Calculated properties

Formula  Symmetry  System  Functional  Remark  Result
Ge3Sn  P21/m  +1.6% biaxial strain in the (001) plane  PET-OMAD-S (machine-learned potential)  -  E_strain 4.023 meV atom⁻¹; average in-plane normal stress (+ tensile, − compressive) 1.547 GPa
CuI  -  2D slab, uniaxially strained in-plane by +1.5%, normal to a shortest lattice vector  PBEsol+D3(BJ)  -  E_strain 0.864 meV atom⁻¹; uniaxial stress (tension positive) 0.570 N/m
Al5GaP6  P31m  (0001) in-plane biaxial strain of -1.6%  GFN1-xTB (tight binding)  -  E_strain 5.637 meV atom⁻¹; average in-plane normal stress (+ tensile, − compressive) -2.700 GPa
ScAl3O6  P-3m1  (0001) in-plane biaxial strain of -3%  PBEsol  -  E_strain 26.85 meV atom⁻¹; average in-plane normal stress (+ tensile, − compressive) -15.31 GPa
Li2AgAuPd2O4  Pmm2  +2% biaxial strain in the (100) plane  PBE  -  E_strain 3.758 meV atom⁻¹; average in-plane normal stress (+ tensile, − compressive) 2.516 GPa
Mn2Co4GeSb  R-3m  -2% biaxial strain in the (0001) plane  PET-OMat-S (machine-learned potential)  -  E_strain 11.69 meV atom⁻¹; average in-plane normal stress (+ tensile, − compressive) -7.545 GPa
Ga3Al2AsSb4  Cm  (001) in-plane biaxial strain of -3%  PBEsol  -  E_strain 16.56 meV atom⁻¹; average in-plane normal stress (+ tensile, − compressive) -3.249 GPa
Y2C2IBr  -  2D slab, uniaxially strained in-plane by -3%, normal to a shortest lattice vector  SevenNet-l3i5 (machine-learned potential)  -  E_strain 2.670 meV atom⁻¹; uniaxial stress (tension positive) -1.246 N/m
CuZr  Cmcm  +3% biaxial strain in the (100) plane, other dimensions held  EAM (force field)  doubtful: it relaxed to a cell whose proportions differ from the given one's by over 8%  E_strain 25.29 meV atom⁻¹; average in-plane normal stress (+ tensile, − compressive) 7.261 GPa
YLuAl2O6  P-3m1  (0001) in-plane biaxial strain of +2%  MACE-MPA-0 (machine-learned potential)  -  E_strain 5.862 meV atom⁻¹; average in-plane normal stress (+ tensile, − compressive) 3.883 GPa
high quartz (SiO2)  -  uniaxial [1-100] strain of -0.75%  non-SCC DFTB (tight binding)  -  E_strain 0.279 meV atom⁻¹; applied uniaxial stress (σ > 0 for tension) -0.915 GPa
SrHfO3  Cmcm  uniaxial [100] strain of -1%  PBE  -  E_strain 1.264 meV atom⁻¹; applied uniaxial stress (σ > 0 for tension) -2.714 GPa